Simulation summary

Compound	Symmetry	System	Theory	Remark	Volume [Å³ per atom]
Sc2InC	R-3m, No. 166	-	TM	-	18
Ti4Cu	I4/mmm, No. 139	-	HSE06	-	16
NaLiSn2I6	R3	-	r2SCAN	-	39
AgCu6Ge	P-6m2, No. 187	-	r2SCAN	-	13
BaAgAl	P4/nmm, No. 129	-	SOGGA	-	28
MgYAu2Zn2	P-3m1, No. 164	-	LDA	-	18
TaNi2Si2	I4/mmm	-	r2SCAN+rVV10	-	13
ZrNi3Si2	P6/mmm, No. 191	-	AM05	doubtful	13
Sc3In2GaN6	Amm2, No. 38	-	r2SCAN	-	12
MgMoSe4	C2/c, No. 15	-	r2SCAN+rVV10	-	24
Ba2Mg2As2O	P63/mmc, No. 194	-	r2SCAN	-	25
Ba3Lu2O7	I4/mmm, No. 139	at 6 GPa	SG4	-	16